Calculated properties

r2SCAN meta-GGA run on a-InGaZnO4 (cooling rate 270 K/ps), O atom (bonded to 3 In and 1 Ga; 3.78 Å from the defect) at interstitial H (charge +1; as a hydroxyl; nearest metals Ga at 2.3 Å, Zn at 2.5 Å, Zn at 2.7 Å, In at 2.8 Å and In at 3.5 Å) (remark: such values missed their lab check; a learned potential made the glass; includes a lasting rearrangement of the glass) finished: quadrupole coupling C_Q of ¹⁷O = 2.59 MHz, field-gradient asymmetry η = 0.76